First-principles data

formula	space group	case	functional	remark	result
cubic RbW$_{2}$O$_{6}$	Fd-3m	+1.6% biaxial strain in the (001) plane, other dimensions held	LDA	doubtful	E$_{strain}$ 5.970 meV/atom
monoclinic Ga$_{2}$AlN$_{3}$	Cm	+3% uniaxial strain along [100], other dimensions held	PET-MAD-S 1.6 (machine-learned potential)	-	E$_{strain}$ 10.89 meV/atom; applied uniaxial stress (σ > 0 for tension) 10.16 GPa
trigonal HfTi$_{2}$TaN$_{4}$	P3m1	+3.6% shear strain between [0001] and [1-100]	PET-OMAD-S (machine-learned potential)	-	E$_{strain}$ 4.846 meV/atom; shear stress 4.189 GPa
orthorhombic LaNiGa$_{2}$	Cmmm	+2.4% uniaxial strain along [010]	PET-OMat-S (machine-learned potential)	-	E$_{strain}$ 3.809 meV/atom; applied uniaxial stress (σ > 0 for tension) 2.499 GPa
SnGeO4	Cmmm	+2.4% uniaxial strain along [010]	PBE	-	E$_{strain}$ 6.332 meV/atom; applied uniaxial stress (σ > 0 for tension) 7.730 GPa
rhombohedral NaCrSe$_{2}$	R-3m	+1.5% shear strain between [0001] and [1-100]	PET-OMat-S (machine-learned potential)	-	E$_{strain}$ 0.361 meV/atom; shear stress 0.365 GPa
hexagonal SiO$_{2}$	P6$_{2}$22	+2.4% biaxial strain in the (10-10) plane	rigid-ion Morse (force field)	-	E$_{strain}$ 10.45 meV/atom; average in-plane stress (tensile positive) 4.988 GPa
Zn2SeTe	P3m1	-1.2% uniaxial strain along [0001]	Stillinger-Weber (force field)	-	E$_{strain}$ 0.976 meV/atom; applied uniaxial stress (σ > 0 for tension) -1.015 GPa